Boltzmann equation in r2SCAN gives yttrium pyrogermanate (Y2Ge2O7) (P2_1/m) an off-diagonal share of the lattice thermal conductivity at 300 K from r2SCAN Boltzmann transport of 5.58 %, a κL,max/κL,min at 300 K (r2SCAN, BTE) of 1.32, a 300 K lattice thermal conductivity (LTC) in the lowest-κ direction from r2SCAN Boltzmann transport calculations of 5.94 W/mK, an average relative linewidth ⟨Γ/ω⟩ at 300 K from the r2SCAN phonon Boltzmann equation of 1.81 %, an average κL at 300 K (BTE, r2SCAN) of 6.71 W/mK and a r2SCAN orientationally averaged lattice thermal conductivity κ_lat for 20 nm grains at 300 K of 2.49 W/mK.
Boltzmann equation in r2SCAN+rVV10 gives RbGe3As3 (Pnma) an off-diagonal share of the lattice thermal conductivity at 300 K from r2SCAN Boltzmann transport of 3.58 %, a κL,max/κL,min at 300 K (r2SCAN, BTE) of 13.17, a 300 K lattice thermal conductivity (LTC) in the lowest-κ direction from r2SCAN Boltzmann transport calculations of 0.43 W/mK, an average relative linewidth ⟨Γ/ω⟩ at 300 K from the r2SCAN phonon Boltzmann equation of 0.95 % and an average κ_lat (r2SCAN+vdW, 300 K) of 2.4 W/mK.
Boltzmann equation in r2SCAN predicts that orthorhombic copper zinc silicon sulfide has an off-diagonal share of the lattice thermal conductivity at 300 K from r2SCAN Boltzmann transport of 2.09 %, a κL,max/κL,min at 300 K (r2SCAN, BTE) of 1.30, a 300 K lattice thermal conductivity (LTC) in the lowest-κ direction from r2SCAN Boltzmann transport calculations of 6.57 W/mK, an average relative linewidth ⟨Γ/ω⟩ at 300 K from the r2SCAN phonon Boltzmann equation of 2.32 % and a directionally averaged lattice contribution to the thermal conductivity at 300 K (DFT, r2SCAN) of 7.64 W/mK.
Boltzmann equation in r2SCAN gives BeGeAs2 (I-42d) an off-diagonal share of the lattice thermal conductivity at 300 K from r2SCAN Boltzmann transport of 0.30 %, a κL,max/κL,min at 300 K (r2SCAN, BTE) of 1.02, a 300 K lattice thermal conductivity (LTC) in the lowest-κ direction from r2SCAN Boltzmann transport calculations of 45.25 W/mK, an average relative linewidth ⟨Γ/ω⟩ at 300 K from the r2SCAN phonon Boltzmann equation of 0.24 % and a directionally averaged lattice contribution to the thermal conductivity at 300 K (DFT, r2SCAN) of 45.99 W/mK.
Boltzmann equation in r2SCAN+rVV10 predicts that kesterite-type Ag2ZnGeS4 has an off-diagonal share of the lattice thermal conductivity at 300 K from r2SCAN Boltzmann transport of 18.88 %, a κL,max/κL,min at 300 K (r2SCAN, BTE) of 1.28, a 300 K lattice thermal conductivity (LTC) in the lowest-κ direction from r2SCAN Boltzmann transport calculations of 0.58 W/mK, an average relative linewidth ⟨Γ/ω⟩ at 300 K from the r2SCAN phonon Boltzmann equation of 4.32 % and an average κL at 300 K (BTE, r2SCAN) of 0.69 W/mK.
Boltzmann equation in r2SCAN gives K2SiAs2 (Ibam) an off-diagonal share of the lattice thermal conductivity at 300 K from r2SCAN Boltzmann transport of 6.96 %, a κL,max/κL,min at 300 K (r2SCAN, BTE) of 3.23, a 300 K lattice thermal conductivity (LTC) in the lowest-κ direction from r2SCAN Boltzmann transport calculations of 0.86 W/mK, an average relative linewidth ⟨Γ/ω⟩ at 300 K from the r2SCAN phonon Boltzmann equation of 2.66 %, an average κL at 300 K (BTE, r2SCAN) of 1.59 W/mK and a r2SCAN orientationally averaged lattice thermal conductivity κ_lat for 50 nm grains at 300 K of 1.1 W/mK.
Boltzmann equation in r2SCAN+rVV10 gives InAsSe (Pnma) an off-diagonal share of the lattice thermal conductivity at 300 K from r2SCAN Boltzmann transport of 1.54 %, a κL,max/κL,min at 300 K (r2SCAN, BTE) of 11.68, a 300 K lattice thermal conductivity (LTC) in the lowest-κ direction from r2SCAN Boltzmann transport calculations of 0.92 W/mK, an average relative linewidth ⟨Γ/ω⟩ at 300 K from the r2SCAN phonon Boltzmann equation of 1.40 %, an average κL at 300 K (BTE, r2SCAN) of 5.29 W/mK and an average κ_lat (r2SCAN+vdW, 300 K, grain size 20 nm) of 1.8 W/mK.
Boltzmann equation in r2SCAN predicts that Ba2InNbO6 (Fm-3m) has an off-diagonal share of the lattice thermal conductivity at 300 K from r2SCAN Boltzmann transport of 7.26 %, a κL,max/κL,min at 300 K (r2SCAN, BTE) of 1.00, a 300 K lattice thermal conductivity (LTC) in the lowest-κ direction from r2SCAN Boltzmann transport calculations of 5.61 W/mK, a mode-averaged phonon linewidth normalized by frequency at 300 K with the r2SCAN meta-GGA of 2.5 % and an average κL at 300 K (BTE, r2SCAN) of 5.61 W/mK.